Task: estimate the r2SCAN meta-GGA result for hexagonal Ba6ZnN3 [P63/m].
Answer: formation energy -0.5 eV per atom

As measured, YF3 (YF3 type, Pnma) has a formation enthalpy of -1720 kJ/mol.
Q: What does r2SCAN meta-GGA give for YF3 [I-4]?
A: The formation energy is -4.4 eV per atom.

Q: What does r2SCAN+U give for monoclinic Ag3NiF6 [P21/c]?
A: The formation energy is -1.6 eV per atom.

Q: What does HSE06+D3 give for orthorhombic Pt6S5Br2 [Amm2]?
A: The formation energy is -0.5 eV per atom.

Task: estimate the GGA-PBE result for orthorhombic TiFeAl [Cmcm].
Answer: formation energy -0.4 eV per atom

Task: estimate the r2SCAN+rVV10 result for rhombohedral SmYN2 [R-3m].
Answer: formation energy -1.9 eV per atom

Q: What does r2SCAN meta-GGA give for LaRu4Bi12 [Im-3]?
A: The formation energy is -0.1 eV per atom.

Task: estimate the r2SCAN meta-GGA result for Ti2Mo2N3 [R-3m].
Answer: formation energy -1.2 eV per atom

Task: estimate the r2SCAN meta-GGA result for tetragonal VCoNi2 [I4/mmm] (without spin polarization).
Answer: formation energy -0.1 eV per atom

Q: What does r2SCAN meta-GGA give for trigonal Lu2YPd2 [P3m1]?
A: The formation energy is -0.7 eV per atom.

Q: What does r2SCAN+U give for triclinic ZnNi5O8 [P1]?
A: The formation energy is -1.1 eV per atom.

Task: estimate the r2SCAN meta-GGA result for orthorhombic ScZrTaB6 [Amm2].
Answer: formation energy -1.0 eV per atom